formula	symmetry	theory	remark	result	measured
Ba3FeN3	#176	r²SCAN	-	magnetisation 0.00 T; size of the spin polarisation at Fermi level 0.0 %; lead of parallel spins over the best other order -45 meV per magnetic atom	-
KNbO6PbTc	#216	HSE06+D3	-	magnetisation 0.00 T	-
rock-salt CoO	-	r2SCAN+U+rVV10	-	magnetisation 0.00 T; lead of parallel spins over the best other order -71 meV per magnetic atom	-
Ba2VWO6	Fm-3m	r²SCAN	-	magnetisation 0.00 T	-
F5Fe3O2	#5	r2SCAN+U	-	magnetisation 0.00 T; lead of parallel spins over the best other order -186 meV per magnetic atom	-
Co3CuO4	#64	r2SCAN+U	-	magnetisation 0.00 T; lead of parallel spins over the best other order -55 meV per magnetic atom	-
Fe2SiO4	Pnma	r2SCAN+U	-	magnetisation 0.00 T; lead of parallel spins over the best other order -15 meV per magnetic atom	-
F6KMnNa2	#2	r2SCAN+U	the magnetic order is undecided	magnetisation 0.35 T; lead of parallel spins over the best other order 0.0 meV per magnetic atom	-
Sr2TiReO6	Fm-3m	r²SCAN	-	magnetisation 0.00 T; size of the spin polarisation at Fermi level 0.0 %	-
F6InV	#74	r2SCAN+U	the magnetic order is undecided	magnetisation 0.15 T; lead of parallel spins over the best other order 0.1 meV per magnetic atom	-
GdO6Ra2W	#139	r2SCAN+U	-	magnetisation 0.00 T; lead of parallel spins over the best other order -6 meV per magnetic atom	-
CoF4Mn	#10	r2SCAN+U	-	magnetisation 0.79 T; lead of parallel spins over the best other order -16 meV per magnetic atom	-
Pb2TiTcO6	C2/m	r²SCAN	-	magnetisation 0.00 T; lead of parallel spins over the best other order -89 meV per magnetic atom	-
Cl9Cs3Mo2	#160	r2SCAN+U	-	magnetisation 0.00 T	-
CsF6FePd	#74	r2SCAN+U	-	magnetisation 0.23 T	-
FeIr3	#25	r²SCAN	-	magnetisation 0.00 T; size of the spin polarisation at Fermi level 0.0 %; lead of parallel spins over the best other order -80 meV per magnetic atom	-
MnRhSb	F-43m	r²SCAN	-	magnetisation 0.76 T; size of the spin polarisation at Fermi level 5 %	saturation moment per atom = 1.21 μB (C1_b half-Heusler)
Fe4O5	#12	r2SCAN+U	-	magnetisation 0.00 T; lead of parallel spins over the best other order -126 meV per magnetic atom	-
tetragonal Cr2FeO4	-	r²SCAN	-	magnetisation 0.32 T; lead of parallel spins over the best other order -70 meV per magnetic atom	Cr2FeO4 (spinel, Fd-3m): saturation moment per atom = 0.12 μB (4.2 K, at 10 kOe)
Cl7Co2W	#13	r2SCAN+U+rVV10	-	magnetisation 0.27 T	-
Ra2NbWO6	Fm-3m	r2SCAN+U	-	magnetisation 0.00 T	-
F3V	#140	r2SCAN+U	-	magnetisation 0.42 T; lead of parallel spins over the best other order 1 meV per magnetic atom	-
CrO	#166	r2SCAN+U	-	magnetisation 0.00 T; lead of parallel spins over the best other order -166 meV per magnetic atom	-
GdLiPb6	#225	r²SCAN	-	magnetisation 0.00 T; size of the spin polarisation at Fermi level 0.0 %	-
Rb3CoF6	C2/m	r2SCAN+U	the magnetic order is undecided	magnetisation 0.00 T; lead of parallel spins over the best other order 0.0 meV per magnetic atom	-
Fe3O4	#74	r2SCAN+U	-	magnetisation 0.61 T; lead of parallel spins over the best other order -178 meV per magnetic atom	Fe3O4 (magnetite, Fd-3m): saturation magnetisation = 0.6 T (saturation)
Ba3Co3O8	#164	r2SCAN+U	-	magnetisation 0.39 T; lead of parallel spins over the best other order -182 meV per magnetic atom	-
CsF6Ni2	#227	r2SCAN+U	-	magnetisation 0.27 T; size of the spin polarisation at Fermi level 100 %; lead of parallel spins over the best other order 29 meV per magnetic atom	-
F5FePd	#15	r2SCAN+U	-	magnetisation 0.00 T	-
CrNaO6Si2	#15	r2SCAN+U	the magnetic order is undecided	magnetisation 0.33 T; lead of parallel spins over the best other order 0.0 meV per magnetic atom	-
Sr3Co3O8	P-3	r2SCAN+U	-	magnetisation 0.43 T	-
NpTe2	#129	r2SCAN+rVV10	-	magnetisation 0.52 T; size of the spin polarisation at Fermi level 25 %; lead of parallel spins over the best other order 5 meV per magnetic atom	-